Calculated properties

* Bi2Si3O9 [P63/m], (10-10) biaxial strain, ε = +1.5%: DFT-r2SCAN mean electron mass 0.82 m_e
* Al2Ga4P3As3 [Pm], +1.2% uniaxial deformation along [100]: DFT-r2SCAN mean electron mass 0.21 m_e
* paraelectric barium aluminate: DFT-r2SCAN mean electron mass 0.46 m_e
* ordered PbSe0.5S0.5 [P-4m2]: DFT-r2SCAN mean electron mass 0.44 m_e
* ordered ZnS0.5Se0.5 [R3m]: GLLB-SC mean electron mass 0.16 m_e
* CsAuZnSe2 [Cmme]: DFT-PBEsol (remark: doubtful) mean electron mass 0.29 m_e
* Cd2BaRb2S4 [C2/m], cell parameters taken from Cs2BaCd2S4: DFT-PBEsol mean electron mass 0.27 m_e
* Cs3K2AgSb2 [R-3m], -3.6% biaxial strain in the (10-10) plane, other dimensions held: DFT-HSE06 mean electron mass 0.20 m_e